Computed values

Compound; Symmetry; Case; Theory; Remark; Result
HfS2; P63/mmc; -; r²SCAN + spin-orbit coupling; The undoped crystal's own electrons and holes change the coefficient by 10 μV/K or more up to 10¹⁸ per cm³ at 900 K, and the second set's often at heavier doping and lower temperature too. Those values hang on the gap, and on giving electrons and holes the same relaxation time. r2SCAN usually makes a gap too narrow. HSE06 gives these bands a gap of 1.82 eV; electrical conductivity per relaxation time σ/τ of the undoped material at 900 K 0.0053 ×10¹⁸ per Ω m s
Rb₃CuO₂; P2₁/c; electrons in the conduction band; HSE06 + spin-orbit coupling; -; "thermopower at 900 K for a doping level of 1e+18 cm⁻³ -593 μV/K; thermopower at 900 K for a doping level of 1e+19 cm⁻³ -396 μV/K; thermopower at 900 K for a doping level of 1e+20 cm⁻³ -206 μV/K; thermopower at 900 K for a doping level of 1e+21 cm⁻³ -49 μV/K"
BaZrO₃; I4/mcm; p-type carriers; HSE06 + spin-orbit coupling; -; "thermopower at 900 K for a doping level of 1e+18 cm⁻³ 850 μV/K; thermopower at 900 K for a doping level of 1e+19 cm⁻³ 651 μV/K; thermopower at 900 K for a doping level of 1e+20 cm⁻³ 453 μV/K; thermopower at 900 K for a doping level of 1e+21 cm⁻³ 255 μV/K"
tetragonal LaOCl; P4/nmm; -; hybrid DFT (HSE06); -; "ion-clamped dielectric constant 3.87; refractive index 1.97; optical birefringence 0.050; reflectance R (hν < E_g) 0.106; clamped-ion polarisability 6.88 Å³ per formula unit"
BaAl2GeS6; P1; -; DFT (r2SCAN); signs depend on the cell's orientation; "Pockels coefficient r41 -0.75 pm/V; Pockels coefficient r31 -0.59 pm/V; Pockels coefficient r52 -0.55 pm/V; Pockels coefficient r53 -0.54 pm/V; Pockels coefficient r63 -0.53 pm/V; Pockels coefficient r13 -0.53 pm/V"
BaGa₂B₂O₇; Cmcm; at T = 600 K; DFT (r2SCAN); -; "100 × F_cubic/F_harmonic at classical thermal displacements 21; percent of heat-carrying phonon scattering due to four-phonon processes 22; percentage of lattice thermal conductivity from wave-like tunnelling 22"
InAlSb2; I-42d; -; r²SCAN+rVV10; -; "average self-force constant of In 115 N/m; average self-force constant of Al 130 N/m; average self-force constant of Sb 140 N/m"
BiSbSe₃; Pnma; -; r²SCAN+rVV10 and r²SCAN; -; "electron polaron coupling constant α 0.680; binding energy of the electron polaron 12 meV; e⁻ polaron eff. mass 0.24 m_0; Fröhlich coupling constant α for holes 1.33; hole-polaron binding energy E_b 25 meV; m* (hole polaron) 1.1 m_0"
MgIn₂SnAs₄; I4̄2m; at T = 300 K; r²SCAN+rVV10; -; "phonon frequency at which cumulative κ_lat reaches 50% of the total 32 cm-1; phonon frequency at which cumulative κ_lat reaches 90% of the total 76 cm-1"
Fe₂O(PO₄); C2/c; -; r²SCAN+U; -; "rms vibrational amplitude of O in the a direction at 298 K 0.085 Å; √⟨u_b²⟩ of O at 298 K 0.085 Å; √⟨u_c²⟩ of O at 298 K 0.096 Å"
Cu₂CdGeTe₃S; Cm; electrons in the conduction band; r²SCAN + spin-orbit coupling; The undoped crystal's own electrons and holes change the coefficient by 10 μV/K or more up to 10¹⁸ per cm³ at 300 K, up to 10¹⁹ at 600 K and up to 10¹⁹ at 900 K, and the second set's often at heavier doping and lower temperature too. Those values hang on the gap, and on giving electrons and holes the same relaxation time. r2SCAN usually makes a gap too narrow. HSE06 gives these bands a gap of 0.66 eV; "thermopower at 600 K for a doping level of 1e+18 cm⁻³ -96 μV/K; thermopower at 600 K for a doping level of 1e+19 cm⁻³ -196 μV/K; thermopower at 600 K for a doping level of 1e+20 cm⁻³ -109 μV/K"
ordered Hg₀.₅Cd₀.₅Se; P3m1; electrons in the conduction band; HSE06 + spin-orbit coupling; -; "maximum S²σ/τ at room temperature 0.85 ×10¹⁰ W/(m K² s); maximum S²σ/τ at 600 K 2.4 ×10¹⁰ W/(m K² s); maximum S²σ/τ at 900 K 4.4 ×10¹⁰ W/(m K² s)"
K₂PdSe₂; Immm; -; r²SCAN + spin-orbit coupling; The undoped crystal's own electrons and holes change the coefficient by 10 μV/K or more up to 10¹⁹ per cm³ at 900 K, and the second set's often at heavier doping and lower temperature too. Those values, of which some even have their sign reversed, hang on the gap, and on giving electrons and holes the same relaxation time. r2SCAN usually makes a gap too narrow. HSE06 gives these bands a gap of 1.62 eV; "S (undoped, 600 K) -527 μV/K; S (undoped, 900 K) -366 μV/K"
CaMnO₂; Pmmn; -; r²SCAN+U; without LO-TO splitting; top zone-centre optical mode 485 cm-1
CaCrP₂O₇; P1̄; at T = 600 K; r²SCAN+U; -; "50% thermal conductivity accumulation frequency at 100 nm grain size 100 cm-1; 90% thermal conductivity accumulation frequency at 100 nm grain size 548 cm-1"
AgCuS; Cmcm; electrons in the conduction band; r²SCAN + spin-orbit coupling; The undoped crystal's own electrons and holes change the coefficient by 10 μV/K or more up to 10¹⁹ per cm³ at 600 K and up to 10¹⁹ at 900 K, and the second set's often at heavier doping and lower temperature too. Those values hang on the gap, and on giving electrons and holes the same relaxation time. r2SCAN usually makes a gap too narrow. HSE06 gives these bands a gap of 1.03 eV; "thermopower at 600 K for a doping level of 1e+18 cm⁻³ -215 μV/K; thermopower at 600 K for a doping level of 1e+19 cm⁻³ -438 μV/K; thermopower at 600 K for a doping level of 1e+20 cm⁻³ -273 μV/K; thermopower at 600 K for a doping level of 1e+21 cm⁻³ -102 μV/K"
Zn(IO₃)₂; P2₁; electrons in the conduction band; HSE06 + spin-orbit coupling; -; "thermopower at 600 K for a doping level of 1e+18 cm⁻³ -730 μV/K; thermopower at 600 K for a doping level of 1e+19 cm⁻³ -531 μV/K; thermopower at 600 K for a doping level of 1e+20 cm⁻³ -333 μV/K; thermopower at 600 K for a doping level of 1e+21 cm⁻³ -137 μV/K"
NaBaPdH₃; P6₃/mmc; p-type carriers; HSE06 + spin-orbit coupling; -; "thermopower at room temperature for a doping level of 1e+18 cm⁻³ 559 μV/K; thermopower at room temperature for a doping level of 1e+19 cm⁻³ 362 μV/K; thermopower at room temperature for a doping level of 1e+20 cm⁻³ 176 μV/K; thermopower at room temperature for a doping level of 1e+21 cm⁻³ 48 μV/K"
MgCr5S8; I-4m2; -; DFT (r2SCAN); -; "√⟨u_c²⟩ of Mg at 298 K 0.103 Å; root-mean-square displacement of magnesium perpendicular to the c axis at 298 K 0.089 Å; √⟨u_c²⟩ of Cr at 298 K 0.091 Å; root-mean-square displacement of chromium perpendicular to the c axis at 298 K 0.078 Å; √⟨u_c²⟩ of S at 298 K 0.086 Å; root-mean-square displacement of sulfur perpendicular to the c axis at 298 K 0.082 Å"
SrZnMnF6; P312; at 300 K; r²SCAN+U; -; "intragrain lattice thermal conductivity along a for a grain size of 100 nm 2.3 W m⁻¹ K⁻¹; intragranular κ_lat along the b axis (grain size 100 nm) 2.3 W m⁻¹ K⁻¹; κ_L along c in a single 100 nm grain 2.0 W m⁻¹ K⁻¹"
TiAu₄; I4/m; -; DFT (r2SCAN); -; "average self-force constant of Ti 109 N/m; average self-force constant of Au 119 N/m"
BP; R3̄m; at T = 600 K; DFT (r2SCAN); -; "intragrain lattice thermal conductivity along a for a grain size of 100 nm 69 W m⁻¹ K⁻¹; intragranular κ_lat along the b axis (grain size 100 nm) 69 W m⁻¹ K⁻¹; κ_L along c in a single 100 nm grain 52 W m⁻¹ K⁻¹"
AgCuAl₂Te₄; I4̄2m; -; r²SCAN+rVV10; -; "average phonon frequency of the Ag atoms 87 cm-1; average phonon frequency of the Cu atoms 127 cm-1; average phonon frequency of the Al atoms 272 cm-1; average phonon frequency of the Te atoms 113 cm-1"
Cu2(OH)3Cl; P21/m; -; r²SCAN+rVV10; -; "average self-force constant of Cu 217 N/m; average self-force constant of O 409 N/m; average self-force constant of H 260 N/m; average self-force constant of Cl 43 N/m"